Computed values

Crystal  System  Functional  Remark  Result
vacancy on the C site near the interface of SiO<sub>2</sub> on the polar faces of 4H-polytype SiC, model 3  3.8 Å deep in 4H-SiC from interface 1, SiO<sub>2</sub> on the (0001) Si face, 4-fold Si-coordinated site  hybrid DFT (HSE06)  one site in one model; this method missed its lab check  isotropic Si-29 hyperfine coupling of the atom with the most spin (charge state -1) -309.1 MHz
O vacancy close to the Si(001)/HfSiO<sub>4</sub> interface  7.4 Å into a-HfSiO<sub>4</sub> from interface 2 (lower Si(001)/a-HfSiO<sub>4</sub> interface), site bonded to 1 Hf and 1 Si  hybrid DFT (HSE06)  one site in one model; this method missed its lab check  isotropic Si-29 hyperfine coupling of the atom with the most spin (charge state +1) -995.5 MHz